Calculated properties

formula  space group  system  functional  remark  energy of substitution [eV]
Pd3Se4  I41/amd  Te substituting for Se, 1 in 16  r2SCAN+SOC  doubtful: it includes the strain energy of another functional's geometry  0.08
SnSi7C8  C2  B dopant on a C site (B_C) (site 1 of 4), site fraction 1/24  HSE06 hybrid DFT  doubtful: the cell isn't fully relaxed  2.50
Nb5Si3  Fmmm  Ga dopant on a Nb site (Ga_Nb) (site 1 of 3), site fraction 1/20  SevenNet-0 (machine-learned potential)  -  1.62
Al3Pt12W  P4/mmm  Hg dopant on an Al site (Hg_Al) (site 1 of 2), site fraction 1/6  GGA-PBEsol  -  3.10
Pd2PtSrAs  C2/m  Mg dopant on a Sr site (Mg_Sr), site fraction 1/6  PET-MAD-S 1.6 (machine-learned potential)  -  1.76
SbFeO2F2  C2/c  Ti dopant on a Sb site (Ti_Sb), site fraction 1/6  GGA-PBEsol  -  -3.54
InAl4P3Sb2  Cm  As substituting for P (site 3 of 3), 1 in 9  AM05  doubtful: it includes the strain energy of another functional's geometry  0.11
fluorite-type Sn2Pt  -  Ta dopant on a Sn site (Ta_Sn), site fraction 1/16  GGA-PBEsol  doubtful  0.55
PtCoSe4  -  Ga dopant on a Co site (Ga_Co) in a sheet, site fraction 1/6  r2SCAN meta-GGA  -  -0.31
Ba5V5O14  P-3m1  F substituting for O (2-fold site), 1 in 14  r2SCAN+rVV10  -  -0.01
Cr3C2  Cmcm  V substituting for Cr (site 1 of 2), 1 in 18  HSE06 hybrid DFT  doubtful: it includes the strain energy of another functional's geometry  -1.88
RuNa4H6  R-3c  Mn dopant on a Ru site (Mn_Ru), site fraction 1/4  GGA-PBEsol  -  1.69
ZrHf3C2  R-3m  Sc dopant on a Hf site (Sc_Hf), site fraction 1/12  HSE06 hybrid DFT  doubtful: it includes the strain energy of another functional's geometry  0.15
chalcopyrite-type CuPN2  -  vanadium dopant on a P site, site fraction 1/10  r2SCAN+SOC  doubtful: it includes the strain energy of another functional's geometry  -1.39
Al2Ga4AsSb5  P3m1  Bi dopant on a Sb site (Bi_Sb) (site 3 of 5), site fraction 1/20  vdW-DF-cx  doubtful: it includes the strain energy of another functional's geometry  0.49
SnRu2Cr  R-3m  Cd dopant on a Sn site (Cd_Sn), site fraction 1/8  PET-OMat-S (machine-learned potential)  -  1.85
hcp Ni  -  substitutional Mn dopant (Mn_Ni), site fraction 1/36  r2SCAN+rVV10  doubtful: it includes the strain energy of another functional's geometry  -0.89
HgO  P3221  Ti dopant on a Hg site (Ti_Hg), site fraction 1/12  rVV10  -  -6.31
Ti6HfSiC4  P-6m2  Ag dopant on a Ti site (Ag_Ti) (site 2 of 3), site fraction 1/24  r2SCAN meta-GGA  -  3.16
InCdSbSe  R3m  Al dopant on a Cd site (Al_Cd), site fraction 1/7  r2SCAN+SOC  doubtful: it includes the strain energy of another functional's geometry  0.61
CuNi2Ti  Pmmn  Mg dopant on a Ti site (Mg_Ti), site fraction 1/8  GGA-PBEsol  -  1.34
Nb3Ti5CN7  Cm  Bi dopant on a Ti site (Bi_Ti) (site 3 of 4), site fraction 1/10  optB88-vdW  doubtful: it includes the strain energy of another functional's geometry  9.05
cubic SnNb3  -  Co dopant on a Nb site (Co_Nb), site fraction 1/24  r2SCAN meta-GGA  -  0.67
Ir4YCa  F-43m  Lu dopant on an Y site (Lu_Y), site fraction 1/4  PET-OMat-S (machine-learned potential)  -  0.00
CdZn6S7  R3m  Hg substituting for Zn (site 2 of 6), 1 in 18  SevenNet-l3i5 (machine-learned potential)  -  1.49
Ru2CoNi2Al5  P4/mmm  Ir substituting for Ru, 1 in 8  GAM  doubtful: it includes the strain energy of another functional's geometry  -0.61
Ga4HgSb4Se  Cm  S dopant on a Sb site (S_Sb) (site 4 of 4), site fraction 1/12  HSE06 hybrid DFT  doubtful  0.46
GaNaSi  P-3m1  Ca dopant on a Na site (Ca_Na), site fraction 1/18  vdW-DF-cx  doubtful: it includes the strain energy of another functional's geometry  -1.06
Co4Si5  P21/m  Au dopant on a Co site (Au_Co) (site 1 of 4), site fraction 1/16  GGA-PBEsol  -  1.60
MgZn2O3  P21/m  Cd substituting for Zn (site 2 of 2), 1 in 8  DFT-LDA  doubtful: it includes the strain energy of another functional's geometry  1.37
chalcopyrite AlCuSe2  -  Sn dopant on a Cu site (Sn_Cu), site fraction 1/10  PBEsol+D3(BJ)  doubtful: it includes the strain energy of another functional's geometry  2.00
PuRu2Si2  I4/mmm  In substituting for Si, 1 in 10  GGA-PBEsol  -  2.62